* tetragonal CaMnRuSi2 (I-4m2), Ga(Si), site fraction 1/10: PBEsol substitutional energy 1.03 eV
* tetragonal FePd2Cu (I4/mmm): EAM (force field) K0 163 GPa
* CsKCd2Sb2 (P-3m1), In substituting for Cd, 1 in 8: HSE06 (remark: doubtful: a missing or small moment may come from starting with too little spin, or none) calculated E_LUMO − E_HOMO 0.000 eV, total spin magnetic moment of the cell 0.000 μB, maximum site-projected spin moment 0.000 μB
* CoPSe (P213), (001) surface, 8.3 Å film: LDA ionization potential 5.11 eV
* hexagonal Sr2Cu3Al6 (P-62m): PBEsol (remark: without LO-TO splitting) highest optical phonon frequency at Γ 347 cm^-1
* orthorhombic TlTaSe3 (Pnma): r²SCAN volume 26.7 A^3/atom
* Y2ScIn2 (P4/mbm), (100) surface, 3.9 Å film: BEEF-vdW (remark: doubtful: it includes the strain energy of another functional's geometry) surface formation energy 1.27 J m-2
* rhombohedral LaCuO3, Cl(O), site fraction 1/24: PBEsol (remark: doubtful) substitutional energy 2.03 eV
* La3SnO3 (C2/m), Ga substituting for Sn, 1 in 4: r²SCAN (remark: doubtful: the average over energy may be far from the value at the Fermi level itself, and can even change the other way) mean density of states in a window of roughly ±0.4 eV centred on EF 0.202 states/eV per atom
* orthorhombic Au2ZnAl2 (Pmmn): PBEsol K0 120 GPa
* Ti5MoCu2 (I4/mmm), neutral Mo vacancy, 32-atom cell: LDA mean density of states in a window of roughly ±0.4 eV centred on EF 1.389 states/eV per atom
* monoclinic Li6S2Se (C2/m), As(S), site fraction 1/8: WC total spin magnetic moment of the cell 1 μB, maximum site-projected spin moment 0.438 μB